{"formula": "NaBaCr2F9", "sg": "P21/c", "xc": "r2SCAN+U", "remark": "the magnetic order is undecided", "magnetization M [μB/atom]": 0.0}